Computed values

A (10-10)-oriented surface of hexagonal Zr2Ge (space group P-62m) (6.4 Å film) was studied in PBEsol, where its density of states within about 0.2 eV of the Fermi energy equals 1.567 states/eV per atom.
A V_Ga^× center (site 5 of 8) in trigonal ordered GaTe0.125Se0.625S0.25 (space group P3m1) (48-atom cell, from the pure elements) was studied in r2SCAN+rVV10 (remark: doubtful: it includes the strain energy of another functional's geometry), where its ΔEf equals 2.54 eV.
Within r²SCAN, a (010)-oriented surface of monoclinic RuTiZr2N4 (space group P21/m) (4.8 Å film) is found to have a density of states within about 0.2 eV of the Fermi energy of 0.393 states/eV per atom.
The (110) surface of V2WFe (space group Fm-3m) (10.4 Å film) was studied in r²SCAN (remark: doubtful), where its density of states within about 0.2 eV of the Fermi energy equals 0.662 states/eV per atom, its spin polarization ratio near the Fermi energy equals -4.51 % and its maximum local spin moment equals 2.765 μ_B.
A sheet of tetragonal FeCa2O3Br (space group P4/nmm) (2 layers) was studied in rVV10 (remark: not the ground state), where its net magnetization equals 0.60 μ_B/atom.
Within TM, a (001)-oriented surface of tetragonal Pd4As (space group P-421c) (11.3 Å film) is found to have a WF of 4.74 eV.
Within LDA, La5AgZn4 (space group P4/mmm) is found to have a density of states within about 0.2 eV of the Fermi energy of 1.043 states/eV per atom.
A Pb_Ge center in orthorhombic Pd2LaGeSb (space group Cmme) (1 in 6) was studied in PET-MAD-S 1.6 (machine-learned potential), where its energy of substitution equals 0.82 eV.
Within rVV10, a sheet of rhombohedral La2GeI2 (space group R-3m) (3 layers) (remark: doubtful) is found to have a hole effective mass (harmonic mean over directions) of 0.316 m0.
Within PBEsol, a V_Si^× center in tetragonal Pd2LuSi2 (space group I4/mmm) (25-atom cell) is found to have a density of states within about 0.4 eV of the Fermi energy of 0.498 states/eV per atom.
A V_Al^× center (8-fold site) in tetragonal Al3CoRu2 (space group P4/mmm) (24-atom cell) was studied in r²SCAN, where its mean outward displacement of first-shell atoms from the defect site equals -0.059 Å and its maximum displacement of a host atom from its unrelaxed position equals 0.069 Å.
Ge substituting for S in 2H-NbS2 (space group P63/mmc) (6.25% Ge) was studied in SCAN+rVV10, where its density of states within about 0.4 eV of the Fermi energy equals 0.459 states/eV per atom.
Within PBEsol, tetragonal CuCaTeF (space group P4/nmm) is found to have a volume per atom of 18.3 A^3/atom.
A Zn_Pb center in pyrite-type PbO2 (25% Zn) was studied in MS0 (remark: doubtful: the moment doesn't fit the electron count, so bands are partly filled on this k-mesh), where its net μ_spin per cell equals 2.112 μ_B and its maximum local spin moment equals 0.314 μ_B.
Within PBEsol+DMFT, a (111) film of Mn8N (about 8 Å thick, with Fe for the outermost Mn) is found to have a calculated Eg of 0.00 eV.
Within r2SCAN+rVV10, a (10-10)-oriented surface of delta-Al3Pd2 (space group P-3m1) (7.3 Å film) is found to have a density of states within about 0.2 eV of the Fermi energy of 0.319 states/eV per atom.
Within r²SCAN, a V_Pd^× center (next to 2 Au, 1 Ca and 6 Pd) in orthorhombic AuPd3Ca (space group Imma) (30-atom cell, from the pure elements) is found to have a ΔEf of 0.92 eV.
A H_i^× center in cubic MgBa2SeO6 (space group Fm-3m) (40-atom cell) was studied in WC, where its calculated largest energy gap near the Fermi level equals 1.561 eV and its calculated HOMO-LUMO energy gap ΔEHL equals 0.000 eV.
Within r2SCAN+SOC, a V_Mo^× center (site 1 of 2) in hexagonal Mo3Nb2N5 (space group P-6m2) (40-atom cell) is found to have a density of states within about 0.4 eV of the Fermi energy of 0.362 states/eV per atom.
monoclinic Zn3CuPt (space group C2/c) was studied in PET-OMat-S (machine-learned potential), where its volume per atom equals 14.0 A^3/atom.
Within PBEsol, the (0001) surface of Rh3In4 (space group R-3m) (14.5 Å film) is found to have a surface energy γ of 1.10 J m-2.
AgCuAlInTe4 (space group I-4) was studied in LDA, where its formation energy from the elements equals -0.26 eV per atom.
Within r²SCAN, Na substituting for Sr in SrAg5 (space group F-43m) (1 in 4) (remark: doubtful) is found to have an energy of substitution of 0.83 eV.
monoclinic Pd4Os3 (space group C2/m) was studied in BEEF-vdW, where its density of states within about 0.4 eV of the Fermi energy equals 1.084 states/eV per atom.